First-principles data

At the r2SCAN + T-matrix and Boltzmann transport level, substitutional Mn on the Ga site in β-gallium sesquioxide [#12] (Ga octahedral site, q=+1, 3 unpaired spins, no phonon scattering by free carriers, average over directions) (remark: this method missed its lab check on dopants that give free carriers; the defect's scattering is probably a little low; leaves out scattering by the defect's spin or reorientation) shows a κ_L at 300 K with 1 × 10¹⁷ defects/cm³ of 18.7 W/(m K), a κ_ph (T = 300 K, n_def = 1 × 10¹⁸ cm⁻³) of 18.7 W/(m K), a κ_lat(300 K) at a defect concentration of 1×10¹⁹ cm⁻³ of 18.6 W/(m K), a lattice thermal conductivity at 300 K for a defect concentration of 1 × 10²⁰ cm⁻³ of 17.8 W/(m K) and a κ_L at 300 K with 1 × 10²¹ defects/cm³ of 13.7 W/(m K).
At the ωB97M-V/C-PCM//B3LYP-D4 level, the aqueous oxidation of the Si-B bond of SiH2(OH)-BH3⁻ (a cluster model of boron-doped silicon) by H2O2 (with 3 more explicit water molecules and 1 mol dm⁻³ etchant, oxidation in more than one step, not the most favourable route found) (remark: this method missed its lab check) shows an overall free-energy barrier ΔG‡ (25 °C, largest climb from the reactants or any earlier minimum) of 146.1 kJ/mol.
According to r2SCAN with a full core hole, an O atom (of a hydroxyl; neighbours Ga at 2.05 Å (which has 5 O), Zn at 2.15 Å (4 O), In at 2.33 Å (5 O); H at 0.972 Å; 0.97 Å from the defect) at interstitial H (charge +1; as a hydroxyl; nearest metals Ga at 2.4 Å, Zn at 2.6 Å, In at 2.7 Å, Ga at 3.2 Å and Zn at 3.3 Å) in low-density a-InGaZnO4 (ρ = 4.75 g/cm³) (spectrum broadened by 1 eV, photon energies calibrated using the experimental ZnO peak) (remark: such values missed their lab check; a learned potential made the glass; includes a lasting rearrangement of the glass) has an O K-edge absorption onset at a cross section of 0.25 Mb of 533.50 eV, an absorption-weighted mean photon energy ⟨E⟩ at the O K edge from 528 to 548 eV of 539.09 eV, an oxygen K-edge absorption peak energy (1st of 2 peaks) of 536.3 eV and an O K-edge absorption peak energy (2nd of 2 peaks) of 539.1 eV.
At the r2SCAN ΔSCF on r2SCAN+rVV10 geometries level, a C atom (in C2H5Zn; bonded to 2 H, C and Zn) of the adsorbed product of the step O-H* + ZnEt2 → O-ZnEt* + C2H6 on β-Si3N4(0001) surface with 6.0 OH and 6.0 NH groups per nm² (adsorbed at an areal density of 0.67/nm²) (remark: not checked against measurements; the surface is metastable, as it has a lower form; the product may have lower forms) shows a ΔBE(C 1s) relative to C bonded to 2 H, C and Zn in gaseous ZnEt2 of 0.20 eV, an initial-state C 1s core-level binding-energy shift relative to C bonded to 2 H, C and Zn in ZnEt2(g) of 1.07 eV and a final-state (screening) part of the C 1s shift (relative to C bonded to 2 H, C and Zn in gaseous ZnEt2) of -0.87 eV.